Calculated properties

[BEEF-vdW on rev-vdW-DF2 geometries] bare Ag(111), ordered monolayer of the phosphonic acid C6H2F5O3P (R-PO(OH)2 → RPO3H* + ½ H2, R = pentafluorophenyl), 3.47 molecules per nm², 2 per cell (remark: not checked against measurements): per-molecule reaction energy ΔE_r (from the uncoated surface and gaseous reactant, ΔE_r < 0 favorable) = -1.07 eV, substrate workfunction (WF) before SAM deposition = 4.64 eV
[r²SCAN+rVV10 on rev-vdW-DF2 geometries] bare Cu(100), ordered monolayer of the sulfonic acid C6H6O3S (R-SO3H → RSO3* + ½ H2, R = phenyl), 5.26 molecules per nm², 2 per cell (remark: not checked against measurements): per-molecule reaction energy ΔE_r (from the uncoated surface and gaseous reactant, ΔE_r < 0 favorable) = -1.81 eV, substrate workfunction (WF) before SAM deposition = 4.66 eV
[rev-vdW-DF2] bare Ru(0001), ordered monolayer of the thiol C6H6S (R-SH → RS* + ½ H2, R = phenyl), 3.97 molecules per nm², 2 per cell (remark: not checked against measurements; a ring has leant over, and binds through its carbons): per-molecule reaction energy ΔE_r (from the uncoated surface and gaseous reactant, ΔE_r < 0 favorable) = -2.58 eV, area-normalized reaction energy with respect to the uncoated substrate and the vapor (negative values favorable) = -10.2 eV/nm²
[BEEF-vdW on rev-vdW-DF2 geometries] bare TiN(100), ordered monolayer of the thiol C7H8S (R-SH → RS* + ½ H2, R = benzyl), 3.74 molecules per nm², 1 per cell (remark: not checked against measurements): per-molecule reaction energy ΔE_r (from the uncoated surface and gaseous reactant, ΔE_r < 0 favorable) = -1.17 eV, substrate workfunction (WF) before SAM deposition = 3.15 eV
[BEEF-vdW on rev-vdW-DF2 geometries] clean Au(111), ordered monolayer of the carboxylic acid C12H22O2 (R-COOH → RCOO* + ½ H2, R = undec-10-enyl), packing density 5.49 molecules/nm², 2 per supercell (remark: not checked against measurements; without the herringbone reconstruction): per-molecule reaction energy ΔE_r (from the uncoated surface and gaseous reactant, ΔE_r < 0 favorable) = 0.11 eV, substrate workfunction (WF) before SAM deposition = 5.37 eV
[BEEF-vdW on rev-vdW-DF2 geometries] clean Ir(111), ordered monolayer of the sulfonic acid C18H38O3S (R-SO3H → RSO3* + ½ H2, R = octadecyl), packing density 5.24 molecules/nm², 1 per supercell (remark: not checked against measurements; a thicker slab probably binds a little more strongly): per-molecule reaction energy ΔE_r (from the uncoated surface and gaseous reactant, ΔE_r < 0 favorable) = -1.37 eV
[r²SCAN+rVV10 on rev-vdW-DF2 geometries] pristine (010) surface of β-Ga2O3, ordered monolayer of the sulfonic acid C6H6O3S (R-SO3H → RSO3* + H*, R = phenyl, H* on a surface anion), packing density 1.46 molecules/nm², 1 per supercell (remark: not checked against measurements; the uncoated surface has a lower, rebuilt form): per-molecule reaction energy ΔE_r (from the uncoated surface and gaseous reactant, ΔE_r < 0 favorable) = -4.14 eV
[optB88-vdW on rev-vdW-DF2 geometries] clean Ni(111), ordered monolayer of the phosphonic acid C11H25O3P (R-PO(OH)2 → RPO3H* + ½ H2, R = undecyl), packing density 4.81 molecules/nm², 1 per supercell (remark: not checked against measurements): per-molecule reaction energy ΔE_r (from the uncoated surface and gaseous reactant, ΔE_r < 0 favorable) = -2.83 eV
[BEEF-vdW on rev-vdW-DF2 geometries] clean Ta(110), ordered monolayer of the thiol C6H5F9S (R-SH → RS* + ½ H2, R = 1H,1H,2H,2H-perfluorohexyl), packing density 3.26 molecules/nm², 1 per supercell (remark: not checked against measurements): per-molecule reaction energy ΔE_r (from the uncoated surface and gaseous reactant, ΔE_r < 0 favorable) = -3.16 eV, substrate workfunction (WF) before SAM deposition = 4.99 eV
[optB88-vdW on rev-vdW-DF2 geometries] bare (1-102)-oriented α-Al2O3 substrate, ordered monolayer of the carboxylic acid C7H6O2 (R-COOH → RCOO* + H*, R = phenyl, H* on a surface anion), packing density 4.11 molecules/nm², 2 per supercell (remark: not checked against measurements): per-molecule reaction energy ΔE_r (from the uncoated surface and gaseous reactant, ΔE_r < 0 favorable) = -3.55 eV
[r²SCAN+rVV10 on rev-vdW-DF2 geometries] clean Rh(111), ordered monolayer of the phosphonic acid C6H6F9O3P (R-PO(OH)2 → RPO3H* + ½ H2, R = 1H,1H,2H,2H-perfluorohexyl), packing density 3.22 molecules/nm², 2 per supercell (remark: not checked against measurements): per-molecule reaction energy ΔE_r (from the uncoated surface and gaseous reactant, ΔE_r < 0 favorable) = -2.22 eV, substrate workfunction (WF) before SAM deposition = 5.25 eV
[BEEF-vdW on rev-vdW-DF2 geometries] clean Co(0001), ordered monolayer of the thiol C12H10S (R-SH → RS* + ½ H2, R = biphenyl-4-yl), packing density 3.17 molecules/nm², 1 per supercell (remark: not checked against measurements): per-molecule reaction energy ΔE_r (from the uncoated surface and gaseous reactant, ΔE_r < 0 favorable) = -1.65 eV, substrate workfunction (WF) before SAM deposition = 5.14 eV